First-principles data

Within GGA-PBEsol, the (11-20) surface plane of AuAlSn2 (P-3m1, trigonal) (film 6.8 angstroms in thickness) is found to have a work function of 4.38 eV.
The (100) surface plane of Li2VO2F (C2/m, monoclinic) (film 8.8 angstroms in thickness) was studied in HSE, where its work function equals 3.28 eV.
The (001) surface of MnGe (P213) (6.9 Å film) was studied in RPBE, where its work function equals 4.16 eV.
The (100) surface of FePtPd2Ni2 (C2) (4.3 Å film) was studied in GGA-PBE, where its work function equals 5.02 eV.
The (110) surface of B2 AuMg (Pm-3m) (4.6 Å film) was studied in GGA-PBEsol, where its work function equals 3.98 eV.
The (110) surface of W2MoSi6 (Fmmm) (7.8 Å film) was studied in GGA-PBEsol, where its work function equals 4.88 eV.
The (010) surface plane of Ta2VCN2 (Amm2, orthorhombic) (film 13.6 angstroms in thickness) was studied in GGA-PBE, where its work function equals 4.26 eV.
Within GGA-PBE, the (110) surface plane of RuFe2Ni (P4/mmm, tetragonal) (film 8.4 angstroms in thickness) is found to have a work function of 4.74 eV.
The (001) surface plane of rock-salt MnO (Fm-3m, cubic) (film 10.8 angstroms in thickness) was studied in GGA-PBEsol (remark: not the ground state), where its work function equals 3.09 eV.
The (110) surface plane of FeCo2Pt (Pmmm, orthorhombic) (film 8.4 angstroms in thickness) was studied in GGA-PBEsol, where its work function equals 5.21 eV.
The (010) surface of RhPtO4 (Cmmm) (9.6 Å film) was studied in GGA-PBE, where its work function equals 6.48 eV.
Within r2SCAN+rVV10, the (010) surface plane of ZrTiN2 (Pmmn, orthorhombic) (film 8.8 angstroms in thickness) is found to have a work function of 2.34 eV.
Within GGA-PBEsol, the (10-10) surface of TaW2N3 (P-62m) (17.3 Å film) is found to have a work function of 4.61 eV.
A free-standing 2D crystal of GeSb2S2Te2 (R3m, rhombohedral) (thickness of 2 layers) was studied in rev-vdW-DF2 (remark: doubtful), where its work function equals 3.96 eV.
Within r²SCAN, the (110) surface plane of W2GeSi3 (P4mm, tetragonal) (film 6.9 angstroms in thickness) is found to have a work function of 4.36 eV.
Within GGA-PBE, the (001) surface plane of MgCuO2 (I41/amd, tetragonal) (film 6.8 angstroms in thickness) is found to have a work function of 4.49 eV.
Within GGA-PBE, a slab cut parallel to the (100) plane of Mn2AlSb (slab thickness of about 10 Å, surface indexed in the ordered cell) is found to have a work function of 4.26 eV.
Within GGA-PBE, a slab cut parallel to the (001) plane of FeB (thickness ≈ 7 Å, Al substituted for the outermost B) is found to have a work function of 4.04 eV.
Within GGA-PBE, the (100) surface plane of RuNiGe2 (P21, monoclinic) (film 14.3 angstroms in thickness) is found to have a work function of 4.41 eV.
Within GGA-PBEsol, the (100) surface plane of Co2ZrSi2 (I4/mmm, tetragonal) (film 7.4 angstroms in thickness) is found to have a work function of 4.61 eV.
The (100) surface plane of CaBe2Ge2 (P4/nmm, tetragonal) (film 6.0 angstroms in thickness) was studied in PW91, where its work function equals 4.19 eV.
The (11-20) surface plane of ScAuGa (P63mc, hexagonal) (film 8.9 angstroms in thickness) was studied in r²SCAN, where its work function equals 4.41 eV.
A slab cut parallel to the (110) plane of SrCd (thickness ≈ 11 Å, La substituted for the outermost Sr) was studied in r2SCAN+rVV10, where its work function equals 3.22 eV.
The (0001) surface of Pt2Bi3Sb (R-3) (4.0 Å film) was studied in DFT-LDA, where its work function equals 4.08 eV.
Within RPBE, the (11-20) surface of MoP (P-6m2) (8.0 Å film) is found to have a work function of 4.40 eV.
The (100) surface plane of CoNiAl2 (P21, monoclinic) (film 4.6 angstroms in thickness) was studied in GGA-PBEsol, where its work function equals 4.70 eV.
Measurements on the (111) surface of Cu (Fm-3m) find a work function of 4.94 eV (single crystal, (111) face, clean surface). The (111) surface plane of fcc Cu (film 10.3 angstroms in thickness) was studied in PBEsol+D3(BJ), where its work function equals 4.93 eV.
Within PBE+D3(BJ), a free-standing 2D crystal of PtSeTe (P3m1, trigonal) (thickness of 2 layers) (remark: doubtful) is found to have a work function of 5.00 eV.
The (001) surface plane of HfTi4N5 (I4/m, tetragonal) (film 4.3 angstroms in thickness) was studied in GGA-PBE, where its work function equals 2.54 eV.
The (11-20) surface plane of Ba2N (R-3m, rhombohedral) (film 10.1 angstroms in thickness) was studied in r2SCAN+D3(BJ)+SOC, where its work function equals 2.14 eV.
The (001) surface plane of ZrB12 (Fm-3m, cubic) (film 3.7 angstroms in thickness) was studied in GGA-PBEsol, where its work function equals 5.97 eV.
Within WC, a free-standing 2D crystal of BC15 (distant dopant pair) is found to have a work function of 5.37 eV.